Computed values

RbAuO2 in Cmcm / DFT (r2SCAN) / electron effective mass: 1.40 m0
Zr₆SnO₂F₂₂ in P6₃mc, no. 186 / r²SCAN shifted to the HSE06 gap / refractive index in the long-wavelength limit: 1.73 / high-frequency dielectric constant: 2.99 / RI at 589 nm: 1.75 / zero-frequency electronic birefringence Δn(0): 0.052 / refractive-index anisotropy at 589 nm: 0.056 / reciprocal dispersive power: 50
Ti₃V₃Au₂ in R32, no. 155 / DFT (r2SCAN) / elastic stiffness C11: 261 GPa / elastic stiffness C12: 92.1 GPa / elastic stiffness C13: 86.9 GPa / elastic stiffness C33: 257 GPa / elastic stiffness C44: 89.1 GPa / elastic stiffness C14: 14.2 GPa
Th₂Ag in I4/mcm, no. 140 / DFT (r2SCAN) / imaginary part of the interband dielectric function at 0.5 eV: 135 / imaginary part of the interband dielectric function at 0.75 eV: 83 / imaginary part of the interband dielectric function at 1 eV: 70 / imaginary part of the interband dielectric function at 1.25 eV: 53 / imaginary part of the interband dielectric function at 1.5 eV: 41 / imaginary part of the interband dielectric function at 2 eV: 26
NaCd(CO₃)₂ in C2/c, no. 15 / DFT (r2SCAN) / computed band gap in the semiconducting spin channel: 4.51 eV
NbPt2Be in P4/mmm / DFT (r2SCAN) / reflectance at a wavelength of 450 nm: 49 % / reflectance at a wavelength of 550 nm: 61 % / reflectance at a wavelength of 633 nm: 60 % / reflectance at a wavelength of 650 nm: 59 %
K₂Na₂ZnAs₂ in R-3m, no. 166 / r²SCAN+rVV10 / ΔHf: -0.5 eV/atom
Ge₄P₃ in R-3m, no. 166 / r²SCAN+rVV10 / colour parameter L*: 89 / CIELAB a* (+ red, − green): -1 / CIE b*: -1 / C* value in CIELAB color space: 1